Simulation summary

According to HSE06 hybrid DFT, Cu2ScLaO4 (space group #164) has a D_calc of 5.000 g/cm3, a mean nearest-neighbour distance of 1.941 angstrom, a cell length a of 3.545 angstrom, a unit-cell parameter c of 11.44 angstrom and an average Sc-site bond length (6 nearest neighbors) of 2.232 angstrom.
At the r2SCAN meta-GGA level, CoPt2Sn (space group P4/mmm) (remark: not the ground state) shows a D_calc of 15.25 g/cm3, a mean nearest-neighbour distance of 2.794 angstrom, a cell length a of 3.951 angstrom, a unit-cell parameter c of 3.962 angstrom and an average Co-site bond length (12 nearest neighbors) of 2.796 angstrom.
According to DFT (PBEsol), Co5TaTi4 (space group #123) has a D_calc of 8.638 g/cm3, a mean nearest-neighbour distance of 2.522 angstrom, a cell length a of 2.891 angstrom, a unit-cell parameter c of 15.35 angstrom and an average Ta-site bond length (14 nearest neighbors) of 2.831 angstrom.
At the r2SCAN meta-GGA level, Sr2HfZrO6 (space group Cm) shows a D_calc of 5.903 g/cm3, a mean nearest-neighbour distance of 2.104 angstrom, a cell length b of 3.872 angstrom, a unit-cell parameter c of 6.758 angstrom, a conventional unit cell angle β of 96.41 degrees and an average distance between Zr and its 6 nearest neighbours of 2.129 angstrom.
At the r2SCAN meta-GGA level, ZnC4H4Se2S2 (space group #5) shows a D_calc of 2.435 g/cm3, a mean nearest-neighbour distance of 1.460 angstrom, a cell length a of 9.360 angstrom, a cell length b of 7.431 angstrom, a unit-cell parameter c of 7.808 angstrom and a conventional unit cell angle β of 121.5 degrees.
At the DFT (PBEsol) level, Zn6SeTe3S2 (space group #5) shows a D_calc of 6.445 g/cm3, a mean nearest-neighbour distance of 2.549 angstrom, a cell length a of 6.605 angstrom, a cell length b of 11.64 angstrom, a unit-cell parameter c of 6.586 angstrom and a conventional unit cell angle β of 110.8 degrees.
According to r2SCAN meta-GGA, Pd2Mo (space group #139) has a D_calc of 11.33 g/cm3, a mean nearest-neighbour distance of 2.713 angstrom, a cell length a of 3.299 angstrom, a unit-cell parameter c of 8.316 angstrom and an average Mo-site bond length (10 nearest neighbors) of 2.725 angstrom.
According to r2SCAN meta-GGA, ZnRh3W2 (space group #123) has a D_calc of 14.45 g/cm3, a mean nearest-neighbour distance of 2.671 angstrom, a cell length a of 2.781 angstrom, a unit-cell parameter c of 11.02 angstrom and an average Rh-site bond length (12 nearest neighbors) of 2.721 angstrom.
At the r2SCAN meta-GGA level, ZnRh2Sc2 (space group #71) shows a D_calc of 6.946 g/cm3, a mean nearest-neighbour distance of 2.593 angstrom, a cell length a of 4.051 angstrom, a cell length b of 5.662 angstrom, a unit-cell parameter c of 7.527 angstrom and an average Rh-site bond length (10 nearest neighbors) of 2.755 angstrom.
At the r2SCAN meta-GGA level, InNiPdCd (space group #216) shows a D_calc of 10.11 g/cm3, a mean nearest-neighbour distance of 2.756 angstrom, a cell length a of 6.365 angstrom and an average Cd-site bond length (8 nearest neighbors) of 2.756 angstrom.
According to r2SCAN meta-GGA, LaAg3Zn2 (space group P6/mmm) has a D_calc of 8.224 g/cm3, a mean nearest-neighbour distance of 2.796 angstrom, a cell length a of 5.680 angstrom, a unit-cell parameter c of 4.288 angstrom and an average Ag-site bond length (8 nearest neighbors) of 2.769 angstrom.
At the HSE06 hybrid DFT level, CdPb3S3Se (space group R3m) shows a D_calc of 7.393 g/cm3, a mean nearest-neighbour distance of 2.915 angstrom, a cell length a of 4.162 angstrom, a unit-cell parameter c of 40.83 angstrom and an average Cd-site bond length (6 nearest neighbors) of 2.798 angstrom.
According to r2SCAN meta-GGA, AlGa7Sb8 (space group #160) has a D_calc of 5.345 g/cm3, a mean nearest-neighbour distance of 2.656 angstrom, a cell length a of 4.343 angstrom, a unit-cell parameter c of 84.96 angstrom and an average Sb-site bond length (4 nearest neighbors) of 2.658 angstrom.
According to DFT (PBEsol), CrPbF6 (space group #148) (remark: doubtful) has a D_calc of 5.050 g/cm3, a cell length a of 5.370 angstrom and a unit-cell parameter c of 14.74 angstrom.
At the r2SCAN meta-GGA level, V2TaMoGe2 (space group #99) shows a D_calc of 9.770 g/cm3, a mean nearest-neighbour distance of 2.564 angstrom, a cell length a of 3.569 angstrom, a unit-cell parameter c of 6.993 angstrom and an average Mo-site bond length (5 nearest neighbors) of 2.623 angstrom.
At the HSE06 hybrid DFT level, OsAsSe (space group #14) shows a D_calc of 10.88 g/cm3, a mean nearest-neighbour distance of 2.442 angstrom, a cell length a of 6.079 angstrom, a cell length b of 6.067 angstrom, a unit-cell parameter c of 6.156 angstrom and a conventional unit cell angle β of 112.3 degrees. As measured, it has a density of 10.77 g/cm³ (arsenopyrite type, 298 K, X-ray density).
According to DFT (PBEsol), Li2GeN2 (space group I4/mmm) has a D_calc of 2.652 g/cm3, a mean nearest-neighbour distance of 1.839 angstrom, a cell length a of 3.722 angstrom, a unit-cell parameter c of 10.35 angstrom and an average Ge-site bond length (2 nearest neighbors) of 1.686 angstrom.
At the r2SCAN meta-GGA level, CdSbP (space group #24) shows a D_calc of 5.509 g/cm3, a mean nearest-neighbour distance of 2.566 angstrom, a cell length a of 4.811 angstrom, a cell length b of 7.552 angstrom, a unit-cell parameter c of 8.797 angstrom and an average Sb-site bond length (2 nearest neighbors) of 2.535 angstrom.
At the r2SCAN meta-GGA level, ZrSrAs2O8 (space group #12) shows a D_calc of 4.216 g/cm3, a mean nearest-neighbour distance of 1.782 angstrom, a cell length a of 8.452 angstrom, a cell length b of 5.604 angstrom, a unit-cell parameter c of 7.600 angstrom and a conventional unit cell angle β of 92.17 degrees.
At the r2SCAN meta-GGA level, Sn2SeS3 (space group #5) shows a D_calc of 3.820 g/cm3, a mean nearest-neighbour distance of 2.434 angstrom, a cell length a of 11.59 angstrom, a cell length b of 5.931 angstrom, a unit-cell parameter c of 6.026 angstrom and a conventional unit cell angle β of 120.0 degrees.
At the HSE06 hybrid DFT level, Be2HgCd3Te6 (space group #156) shows a D_calc of 5.922 g/cm3, a mean nearest-neighbour distance of 2.639 angstrom, a cell length a of 4.411 angstrom, a unit-cell parameter c of 21.99 angstrom and an average Be-site bond length (4 nearest neighbors) of 2.583 angstrom.
According to r2SCAN+D3(BJ), Ge3Ga3Sb3Se2S (space group P31m) has a D_calc of 5.074 g/cm3, a mean nearest-neighbour distance of 2.473 angstrom, a cell length a of 6.806 angstrom, a unit-cell parameter c of 8.014 angstrom, an average distance between Se and its 3 nearest neighbours of 2.519 angstrom and an average distance between S and its 3 nearest neighbours of 2.397 angstrom.
At the r2SCAN+D3(BJ) level, Hf2AlY3N4 (space group #8) shows a D_calc of 7.655 g/cm3, a mean nearest-neighbour distance of 2.239 angstrom, a cell length a of 16.86 angstrom, a cell length b of 3.240 angstrom, a unit-cell parameter c of 5.701 angstrom and a conventional unit cell angle β of 100.2 degrees.
At the DFT (PBEsol) level, BaAg2GaGe (space group I-4m2) shows a D_calc of 7.176 g/cm3, a mean nearest-neighbour distance of 2.824 angstrom, a cell length a of 4.601 angstrom, a unit-cell parameter c of 10.83 angstrom and an average Ag-site bond length (5 nearest neighbors) of 2.677 angstrom.